Relaxed structures from a DFT study of the aqueous cleavage of the Si-N bond of SiF3-N(CH3)2 (a cluster model of SiCN) by HF with H3O⁺; 3 further explicit waters, its parts already together

They can include metastable forms and fragments. Learned potentials proposed many of the starting structures.

The reactants' complex (2 C, 4 F, 16 H, 1 N, 4 O and 1 Si atoms, charge +1, singlet), relaxed in B3LYP-D4 in a continuum of water:
28
pbc="F F F"
C 1.891 -0.416 -2.33
N 0.958 -0.82 -1.25
C -0.148 -1.676 -1.74
Si 1.637 -1.174 0.259
F 0.502 -1.488 1.323
F 2.624 -2.422 0.3
F 2.487 0.057 0.787
F 0.506 2.905 0.897
O -1.917 -0.069 2.363
O 0.13 1.62 2.853
O -2.705 0.787 -0.109
O -0.48 1.505 -1.006
H 2.355 -1.296 -2.804
H 2.679 0.238 -1.93
H 1.33 0.144 -3.093
H -0.829 -1.929 -0.916
H 0.236 -2.604 -2.194
H -0.716 -1.119 -2.501
H -0.076 2.092 -0.294
H -0.615 0.977 2.699
H -1.579 -0.979 2.325
H -2.601 -0.078 3.053
H 0.351 2.318 1.781
H 0.911 1.085 3.069
H -2.506 0.416 0.788
H -3.086 0.055 -0.62
H 0.09 0.669 -1.054
H -1.43 1.201 -0.657

The products' complex (2 C, 4 F, 16 H, 1 N, 4 O and 1 Si atoms, charge +1, singlet), relaxed in B3LYP-D4 in a continuum of water:
28
pbc="F F F"
C 0.346 2.357 0.629
N 0.81 0.948 0.699
C 2.247 0.783 1.03
Si -1.225 0.138 -2.685
F -0.718 -0.781 -3.93
F 0.25 -0.196 -1.874
F -2.666 0.472 -3.48
F -0.815 1.714 -2.71
O 1.147 -2.504 -0.578
O -1.136 -2.068 0.48
O -2.035 -0.528 -1.381
O -0.801 -0.555 2.581
H 0.51 2.833 1.604
H -0.722 2.361 0.381
H 0.916 2.881 -0.149
H 2.85 1.278 0.259
H 2.478 -0.289 1.06
H 2.439 1.238 2.01
H -1.523 -1.451 -0.235
H -0.375 -0.976 3.346
H 1.91 -2.326 -0.004
H 1.099 -1.741 -1.187
H 0.616 0.487 -0.207
H -0.19 -2.304 0.145
H 0.24 0.441 1.404
H -3.001 -0.542 -1.46
H -1.037 -1.523 1.327
H -1.613 -0.148 2.926

An intermediate (2 C, 4 F, 16 H, 1 N, 4 O and 1 Si atoms, charge +1, singlet), relaxed in B3LYP-D4 in a continuum of water:
28
pbc="F F F"
C -0.348 -1.382 -3.07
N -0.28 -0.275 -2.076
C -1.644 0.241 -1.773
Si 0.865 -0.615 -0.549
F -0.456 -0.788 0.488
F 2.195 -0.426 -1.546
F 0.884 1.062 -0.228
F 0.915 -2.268 -0.752
O 1.623 0.492 3.212
O 0.005 2.131 1.987
O 2.026 -0.808 0.917
O -2.124 0.793 1.977
H -0.894 -2.226 -2.632
H 0.666 -1.698 -3.338
H -0.875 -1.028 -3.967
H -2.12 0.567 -2.708
H -1.572 1.087 -1.082
H -2.239 -0.559 -1.317
H 0.336 1.9 1.077
H -1.762 0.109 1.376
H 1.226 -0.055 3.91
H 2.442 0.852 3.593
H 0.212 0.493 -2.546
H 0.612 1.592 2.593
H 2.258 -1.727 1.134
H 1.853 -0.329 1.783
H -0.935 1.668 2.038
H -2.866 1.199 1.5

The reactants' complex (2 C, 4 F, 16 H, 1 N, 4 O and 1 Si atoms, charge +1, singlet), relaxed in B3LYP-D4 in a continuum of water:
28
pbc="F F F"
C -1.849 2.246 1.043
N -0.65 1.513 0.493
C 0.614 1.864 1.24
Si -0.471 1.708 -1.26
F 0.695 0.784 -1.757
F -0.127 3.209 -1.572
F -1.819 1.325 -1.967
F 1.408 -1.856 1.832
O -1.029 -1.094 1.042
O 1.4 -2.29 -2.224
O -1.217 -1.884 -1.602
O 2.705 -1.368 -0.115
H -1.709 3.325 0.908
H -2.751 1.902 0.522
H -1.918 2.005 2.11
H 1.445 1.269 0.842
H 0.814 2.937 1.129
H 0.45 1.616 2.295
H 1.992 -1.657 0.989
H -1.242 -1.702 -0.635
H -0.182 -1.43 1.422
H -1.802 -2.644 -1.737
H 2.24 -1.741 -0.926
H 0.432 -2.197 -2.022
H -1.719 -1.274 1.701
H 1.542 -3.239 -2.364
H 3.575 -1.795 -0.081
H -0.825 0.469 0.694

The products' complex (2 C, 4 F, 16 H, 1 N, 4 O and 1 Si atoms, charge +1, singlet), relaxed in B3LYP-D4 in a continuum of water:
28
pbc="F F F"
C -0.235 2.442 -1.637
N -0.013 1.055 -1.158
C -0.987 0.06 -1.673
Si 2.63 -1.743 -0.2
F 2.673 -0.827 1.183
F 2.425 -2.728 -1.523
F 2.612 -0.41 -1.135
F 4.069 -2.409 0.132
O -3.054 1.626 1.298
O -0.354 1.069 1.593
O -0.038 -1.669 2.448
O 1.142 -2.4 0.407
H -0.174 2.46 -2.732
H -1.23 2.771 -1.309
H 0.537 3.09 -1.204
H -1.994 0.361 -1.358
H -0.927 0.027 -2.768
H -0.74 -0.922 -1.25
H 0.639 -2.106 1.309
H -1.319 1.271 1.574
H -3.233 1.5 0.352
H -0.869 -2.155 2.59
H -0.055 1.046 -0.104
H -0.287 0.16 1.943
H 0.487 -1.799 3.257
H -3.299 2.549 1.47
H 0.654 -3.076 -0.096
H 0.939 0.756 -1.407

An intermediate (2 C, 4 F, 16 H, 1 N, 4 O and 1 Si atoms, charge +1, singlet), relaxed in B3LYP-D4 in a continuum of water:
28
pbc="F F F"
C -1.228 -2.567 -1.52
N -0.024 -1.898 -0.948
C 0.539 -0.922 -1.926
Si -0.271 -1.225 0.863
F 1.33 -0.883 0.874
F -0.418 -0.682 2.455
F -0.644 -2.736 1.314
F 1.071 3.055 -0.654
O -1.387 -0.149 0.295
O 2.185 1.754 1.22
O 0.716 1.72 3.233
O -1.052 2.154 -1.201
H -1.577 -3.346 -0.834
H -2.015 -1.818 -1.667
H -0.965 -3.018 -2.487
H 0.836 -1.459 -2.837
H 1.412 -0.421 -1.493
H -0.229 -0.184 -2.178
H 0.107 2.656 -0.893
H -1.879 0.325 0.985
H 0.687 -2.632 -0.841
H 0.194 0.902 3.094
H 2.177 0.812 0.947
H 0.069 2.444 3.265
H 1.557 1.804 2.079
H 1.749 2.28 0.471
H -1.765 2.738 -0.893
H -1.176 1.297 -0.724

An intermediate (2 C, 4 F, 16 H, 1 N, 4 O and 1 Si atoms, charge +1, singlet), relaxed in B3LYP-D4 in a continuum of water:
28
pbc="F F F"
C -0.69 -0.71 3.132
N -0.395 -1.229 1.763
C 1.065 -1.119 1.471
Si -1.544 -0.498 0.382
F -2.506 0.147 -0.817
F -0.851 -1.522 -0.669
F -2.824 -1.038 1.202
F -0.913 0.964 0.699
O 1.429 -1.198 -2.447
O 1.034 1.345 -2.539
O -1.482 1.574 -2.984
O 1.454 2.349 -0.202
H -1.749 -0.865 3.364
H -0.069 -1.249 3.86
H -0.45 0.359 3.167
H 1.352 -0.061 1.467
H 1.284 -1.569 0.496
H 1.627 -1.646 2.254
H 1.221 0.34 -2.499
H 2.28 -1.438 -2.046
H 1.232 1.738 -1.616
H 0.754 -1.54 -1.835
H -0.61 -2.234 1.783
H 0.028 1.464 -2.719
H -1.946 1.13 -2.246
H -1.789 2.494 -2.966
H 2.294 2.061 0.19
H 0.764 1.952 0.357
